| compound | space group | measured | method | result |
|---|---|---|---|---|
| Bi2MnSr2 | P-6m2, #187 | - | r2SCAN meta-GGA | largest atomic magnetic moment 4.33 μ_B; saturation magnetisation μ_0M_s 0.00 T; magnitude of the spin polarisation of the Fermi-level density of states 0.0 %; energy of the lowest non-ferromagnetic order relative to the ferromagnetic state -44 meV per magnetic atom |
| FeIrO4 | Cmmm, #65 | - | r2SCAN meta-GGA | atomic volume 10.5 A^3/atom |
| half-Heusler BiLiMg | F-43m, #216 | band gap = 0.4 eV (antifluorite type) | HSE06 hybrid DFT | theoretical min. direct gap 0.72 eV; density 5.19 g cm⁻³; formation energy with respect to competing phases 168 meV per atom |
| Ag3Au2Mg | R32, #155 | - | r2SCAN meta-GGA | net magnetization 0.00 μB/atom |
| orthorhombic indium vanadate | - | - | r2SCAN meta-GGA | theoretical bandgap 3.60 eV |
| rock-salt MnO | Fm-3m | - | r2SCAN+U+rVV10 | theoretical min. direct gap 2.69 eV |
| BaCuLaSe3 | Cmcm, #63 | - | DFT (PBE) | theoretical min. direct gap 1.43 eV |
| Au2Mn6Sn | P4/mmm, #123 | - | r2SCAN meta-GGA | largest atomic magnetic moment 4.05 μ_B; saturation magnetisation μ_0M_s 0.00 T; magnitude of the spin polarisation of the Fermi-level density of states 0.0 %; energy of the lowest non-ferromagnetic order relative to the ferromagnetic state -265 meV per magnetic atom |
| Li2NdPb6 | F-43m, #216 | - | r2SCAN meta-GGA | formation energy -0.23 eV/atom |
| Co2K2O5 | Cmce, #64 | - | r2SCAN+U | largest atomic magnetic moment 2.80 μ_B; saturation magnetisation μ_0M_s 0.00 T; energy of the lowest non-ferromagnetic order relative to the ferromagnetic state -510 meV per magnetic atom |
| Ni2O3 | R-3 | Ni2O3 (phase not stated): formation enthalpy = -1.015 eV/atom | r2SCAN+U | formation energy -0.96 eV/atom |
| Cr2F5Tl | Immm, #71 | - | r2SCAN+U | density 4.82 g cm⁻³; formation energy with respect to competing phases 102 meV per atom |
| In5RbS8 | C2/m, #12 | - | r2SCANh | formation energy -0.91 eV/atom |
| FeMn2O4Zn | Cmmm, #65 | - | r2SCAN+U | largest atomic magnetic moment 4.21 μ_B; saturation magnetisation μ_0M_s 0.00 T; energy of the lowest non-ferromagnetic order relative to the ferromagnetic state -50 meV per magnetic atom |
| F2MnO3S | P-1, #2 | - | r2SCAN+U | atomic volume 14.2 A^3/atom |
| YGaI | P-3m1 | - | r2SCAN+rVV10 | density 5.53 g cm⁻³; formation energy with respect to competing phases -72 meV per atom; cohesive energy per atom 4.17 eV/atom; N(EF) 0.21 per eV per atom |